Simulation summary

HISS run on MgLu2Ge2 (P4/mbm) finished: density of states N(E) averaged over approximately EF ± 0.4 eV = 0.188 states/eV per atom